crystal, system, theory, remark, result
"CH3O* → HCHO* + H* on D0₂₃-ZrAl3(110), Al-terminated", -, optB88-vdW//rev-vdW-DF2, not checked against measurements, reaction energy for separately adsorbed reactants and products 0.82 eV
the reaction CH3CH2OH* → CH3CHOH* + H* on Mo(110) precovered with 2.3 acac per nm², "1.75 nm² cell, acac: acetylacetonate", optB88-vdW//rev-vdW-DF2, not checked against measurements; the layer has a lower arrangement that the search missed, reaction energy for separately adsorbed reactants and products 0.27 eV
"C54-TiSi2(111) surface step SiH2I2(a) → SiH2I(a) + I(a) (Si-terminated, 4.4 CH3CH(CH3)O/nm² preadsorbed)", 1.36 nm² cell, r²SCAN+rVV10//rev-vdW-DF2, "not checked against measurements; the surface itself rearranges; the layer rearranges into a lower form than its reference; an adsorbed state may be short-lived; the layer rearranges into a higher form than its reference, and a lower one may exist; the layer has a lower arrangement that the search missed; the search may have missed a lower arrangement of the layer", reaction energy for separately adsorbed reactants and products 0.08 eV
α-quartz SiO2(0001) with 9.7 geminal silanols per nm², "etch step (*O)SiF3 + H(g) → *OH + SiF3(g) (H• breaking the last Si-O back bond, from the O side; once the site has reacted with 1 HF), 1.44 nm² cell", rev-vdW-DF2//r²SCAN+rVV10, not checked against measurements, ΔE (separated reactants → separated products) 0.39 eV
reaction HCOOH* → HCO* + OH* on Rh(211) precovered with 1.7 hfac per nm², "1.78 nm² cell, hfac: hexafluoroacetylacetonate", rev-vdW-DF2, not checked against measurements; the layer has a lower arrangement that the search missed; the search may have missed a lower arrangement of the layer, reaction energy for separately adsorbed reactants and products -0.49 eV
AlH(CH3)2* → Al(CH3)2* + H* on Sc-precovered Al/Sc-terminated Al3Sc(111) (10.3 Sc/nm²), 1.16 nm² cell, optB88-vdW//rev-vdW-DF2, this method puts whole depositions too far uphill; the program warned about an electronic state; it may split as it lands, reaction energy for separately adsorbed reactants and products -0.51 eV
reaction Al(acac)I* → Al(acac)* + I* on Al/Cu-terminated η2-CuAl(001) (axes b < c < a), acac: acetylacetonate, optB88-vdW//rev-vdW-DF2, this method puts whole depositions too far uphill, reaction energy for separately adsorbed reactants and products 0.36 eV
Ge(111) surface covered with adsorbed hydrogen, "reaction CH3(g) + H* → CH4(g) (abstraction by a radical) at a surface Ge atom, 1.25 nm² cell", r²SCAN+rVV10, not checked against measurements; its electronic state is in doubt, "reaction energy from separated reactants to adsorbed products, before desorption -1.60 eV; energy needed to release the adsorbed product into the gas phase 0.09 eV"